DFT results

When Zr4C3O (space group Cmmm) is calculated with DFT-r2SCAN, the theoretical E_gap is 0.00 eV.
We ran DFT-r2SCAN on the Pd₂AuBi(100) surface (space group #225) (AuBi termination above 2 Pd and, on the other side, 2 Pd termination above AuBi) and found that its mean surface energy γ is 1.07 J/m² and its mean tensile surface stress averaged over in-plane directions is 0.8 N/m.
We ran r2SCAN+rVV10 on the Ba₂Mn₂Sb₂O(0001) surface (space group #194) (Mn termination above Sb, from the bulk band edges) and found that its EA is 3.84 eV.
We ran r2SCAN+U on the Na₁₄Mn₂O₉(2-1-11) surface (space group #147) (Na termination above Na and Na₃Mn) and found that its perpendicular relaxation of the outermost sodium atoms away from the slab's central plane is -0.03 Å.
When the CrV₃Se₆(03-1) surface (space group #2) (CrV₃Se₆ termination above CrV₃Se₆) is calculated with DFT-r2SCAN, the directionally averaged tensile surface stress is 0.3 N/m.
We ran r2SCAN+rVV10 on the (10-4) surface of Sr2SiTe2S2 (space group P21/m) (ending in Sr0.5Te0.5 (out of Sr2SiTe2S2) over half a plane of Sr2SiTe2S2, Sr1.5SiTe1.5S2 (out of Sr2SiTe2S2) and Sr2SiTe2S2) and found that its directionally averaged tensile surface stress is 0.2 N/m.
When the ZrRuIrGa(100) surface (space group #216) (RuIr termination above ZrGa) is calculated with DFT-r2SCAN, the workfunction is 4.22 eV.
When a rhenium atom occupying a tungsten lattice site in WMoS₄ (space group #35) (at the chemical potential limit most favorable to the defect) is calculated with r2SCAN+rVV10 with HSE06 band edges (remark: further charges may be stable), the defect formation enthalpy with the Fermi energy at midgap is 0.70 eV.
When the KBaAsO₄(210) surface (space group #62) (O termination above O) is calculated with DFT-r2SCAN, the perpendicular relaxation of the outermost oxygen atoms away from the slab's central plane is -0.25 Å.
When the lithium-scandium pair (Li_Ga–Sc_Ga) in GaN is calculated with DFT-r2SCAN, the Eb (> 0 is attractive) for (Li_Ga–Sc_Ga)⁰ from Li_Ga⁰ + Sc_Ga⁰ is 0.05 eV, the Eb (> 0 is attractive) for (Li_Ga–Sc_Ga)⁻¹ from Li_Ga⁻¹ + Sc_Ga⁰ is 0.07 eV and the Eb (> 0 is attractive) for (Li_Ga–Sc_Ga)⁻² from Li_Ga⁻² + Sc_Ga⁰ is 0.10 eV.
We ran DFT-r2SCAN on the CuGeO₃(02-21) surface (space group #148) (Cu termination above O (out of CuO₂), O (out of GeO₂), O (out of GeO), Ge (out of GeO), GeO (out of GeO₂), O, CuO (out of CuO₂), Cu, O, O and GeO) and found that its local moment on the copper atoms nearest the surface is 0.52 Bohr magnetons.
We ran DFT-HSE06 on aluminum on the sulfur site in SrAl₂S₄ (space group #70) (Wyck. 32h, x/a = 0.0, y/b = 0.25, z/c = 0.67) (remark: further charges may be stable) and found that its transition level ε(-1/-2) measured from the VBM is 3.81 eV, its transition level ε(-1/-2) measured down from the CBM is 1.01 eV, its transition level ε(-2/-3) measured from the VBM is 4.70 eV and its transition level ε(-2/-3) measured down from the CBM is 0.11 eV.